| Compound | Space group | Case | Functional | Remark | Result | experiment |
|---|---|---|---|---|---|---|
| ordered GaTe0.375Se0.625 | - | arsenic on the selenium site (site 1 of 5) in a sheet, 6.67% As doping | HISS | - | theoretical widest gap near the Fermi level 1.420 eV; theoretical gap between filled and empty levels 1.128 eV; net spin moment of the cell 1 μB; largest spin moment on one atom 0.359 μB | - |
| Li4UO5 | I4/m | - | r2SCANh | - | theoretical widest gap near the Fermi level 3.392 eV; theoretical gap between filled and empty levels 3.392 eV | - |
| perovskite KTO | - | bismuth on the tantalum site, 1 in every 8 substituted | DD-RSH-CAM | - | theoretical widest gap near the Fermi level 3.426 eV; theoretical gap between filled and empty levels 3.426 eV | undoped KTaO3 (perovskite, Pm-3m): band gap 3.5 eV (approximate) |
| Zn5Mg2STe6 | R3m | neutral vacant tellurium site (site 6 of 6), periodic cell with 42 atoms | r²SCAN | doubtful: the cells may differ in a second way, such as a distortion that only some of them made, so their differences needn't come from the stated change | theoretical widest gap near the Fermi level 1.571 eV; theoretical gap between filled and empty levels 1.571 eV | - |
| zinc telluride | P6_422 | molybdenum on the zinc site, 1 in every 12 substituted | r²SCAN | - | theoretical widest gap near the Fermi level 0.607 eV; theoretical gap between filled and empty levels 0.607 eV | undoped ZnTe (F-43m): band gap 2.26 eV (bulk) |
| magnesium boron nitride | P4/mmm | neutral vacant magnesium site (5-fold site), periodic cell with 56 atoms | HISS | - | theoretical widest gap near the Fermi level 1.778 eV; theoretical gap between filled and empty levels 0.000 eV; net spin moment of the cell 2 μB; largest spin moment on one atom 0.404 μB | - |
| Mg2BaSb2 | I4/mmm | neutral vacant antimony site, periodic cell with 45 atoms | r2SCANh | - | theoretical widest gap near the Fermi level 0.722 eV; net spin moment of the cell 1 μB; largest spin moment on one atom 0.014 μB | - |
| Bi4Sb2Se3Te6 | P3m1 | neutral bismuth on the antimony site (next to 3 Se and 3 Te), periodic cell with 60 atoms | HISS | - | theoretical widest gap near the Fermi level 0.790 eV; theoretical gap between filled and empty levels 0.790 eV | - |